1. ordered Ba0.8Sr0.2F2 [I4/m, No. 87]: r2SCAN+SOC VB spin splitting 0.00 meV, α (VB spin splitting) 0.00 eV Å, spin splitting of the conduction band 0.00 meV, spin-splitting coefficient α for conduction electrons 0.00 eV Å